Q: What does HSE give for BaRu$_2$SbP (I4mm, No. 107)?
A: The calculated electronic band gap is 0.00 eV.

Task: estimate the GW (G₀W₀@PBEsol) result for C11b Cr$_2$Al (I4/mmm, No. 139) (pressure: 4 GPa).
Answer: calculated electronic band gap 0.00 eV

Task: estimate the HSE result for Sr$_6$AsP$_2$At$_3$ (C2/m, No. 12) (C2/m ordering, 67% unlike pairs).
Answer: calculated electronic band gap 2.32 eV

Q: What does r²SCAN50 give for Rb8SSeTe2 (P2/m, #10)?
A: The calculated electronic band gap is 4.63 eV.

Q: What does PBEsol+DMFT give for Co5Ni2 (C2/m)?
A: The calculated electronic band gap is 0.00 eV.

Task: estimate the evGW0@PBEsol result for a 2D form of Al$_2$Si$_2$P$_3$Br$_3$.
Answer: calculated electronic band gap 4.21 eV

Task: estimate the r²SCAN+D3(BJ) result for CO$_2$ (carbon dioxide) (Pbcn, No. 60) (pressure: 1 GPa).
Answer: calculated electronic band gap 7.38 eV

Q: What does TM give for CdMoF$_6$ (P6$_3$/mmc, No. 194)?
A: The calculated electronic band gap is 0.00 eV.

Task: estimate the HSE result for KLiZnO$_2$ (C2/m, No. 12) (+2.4% uniaxial deformation along [001]).
Answer: calculated electronic band gap 3.91 eV

Q: What does OFR2 give for AuZnBi (Cmcm)?
A: The calculated electronic band gap is 0.00 eV.

Q: What does r²SCAN give for NbWC$_2$ (Pmm2, No. 25) (ε = +3% along [100], all other strain components zero)?
A: The calculated electronic band gap is 0.00 eV.

Task: estimate the revM11 result for MgCd2Hg2Se5 (I-4m2) (+1.6% biaxial strain in the (001) plane) (remark: doubtful: the k-mesh, or the interpolation on it, may be too coarse).
Answer: calculated electronic band gap 5.92 eV

Q: What does HSE give for LiIn2GaI4 (P2/m)?
A: The calculated electronic band gap is 1.24 eV.

Task: estimate the B1WC result for MoClI$_3$ (P6$_3$mc, No. 186) (lattice fixed to that of HfClI$_3$).
Answer: calculated electronic band gap 1.99 eV

Task: estimate the HSE result for BaAl$_2$O$_4$ (barium aluminum oxide) (P6$_3$22, No. 182) (+2.4% uniaxial deformation along [0001]).
Answer: calculated electronic band gap 5.63 eV
As measured, unstrained BaAl2O4 (P63) has a band gap of 5.8 eV (approximate).

Q: What does r²SCAN give for Ta$_2$Co (I4/mcm, No. 140) (ε = +3% along [110], all other strain components zero)?
A: The calculated electronic band gap is 0.00 eV.
In experiments on unstrained Ta2Co (C16, I4/mcm), the band gap is 0 eV (a metal, no gap).